Simulation summary

Sr2ZrTiO6 (No. 38) by rigid-ion Morse (force field) (remark: doubtful; without LO-TO splitting) → highest Γ-point phonon frequency 963 1/cm
CuGaSiO4 (No. 24), at 3 GPa by PET-MAD-S 1.6 (machine-learned potential) → cell volume per atom 11.0 Å³/atom
LaSrAlTiO6 (No. 216) by SevenNet-0 (machine-learned potential) → wavenumber of the lowest-lying optical phonon at the Brillouin zone centre (negative if imaginary) -129.3 1/cm
Ni2GeSi (No. 4) by r²SCAN → average DOS within approximately ±0.2 eV of the Fermi level 0.336 states/eV per atom
AuIn4 (Ccce), -2% biaxial strain in the (010) plane by r²SCAN → cell length a 6.301 Å, length of lattice vector b 12.40 Å, lattice parameter c 6.298 Å, crystal density 8.855 g/cm^3, mean nearest-neighbour (NN) spacing 2.853 Å, shortest center-to-vertex distance in the Au coordination polyhedron 2.853 Å
WMoN2 (No. 187), -2% biaxial strain in the (0001) plane by PET-MAD-S 1.6 (machine-learned potential) → cell volume per atom 9.8 Å³/atom
Ga8PAs6Sb (No. 25), -2% biaxial strain in the (001) plane by GGA-PBEsol → m_h* (harmonic average over directions) 0.072 m0, elastic strain energy 7.011 meV/atom, average in-plane stress (tensile positive) -2.406 GPa
SrHfNi2Sb2 (No. 160), +2% uniaxial strain along [1-100] by SevenNet-0 (machine-learned potential) → cell volume per atom 23.2 Å³/atom
SnPtS4 (No. 164), +2% biaxial strain in the (0001) plane by r2SCAN+rVV10 → cell volume per atom 21.2 Å³/atom
Mg2SiSe6S, sheet by GGA-PBE → m_h* (harmonic average over directions) 0.577 m0
InGaPAs (Pmm2) by MACE-MPA-0 (machine-learned potential) (remark: without LO-TO splitting) → highest Γ-point phonon frequency 309 1/cm
LaYRh6Al4 (P6/mmm) by PET-OMat-S (machine-learned potential) → wavenumber of the lowest-lying optical phonon at the Brillouin zone centre (negative if imaginary) 17.72 1/cm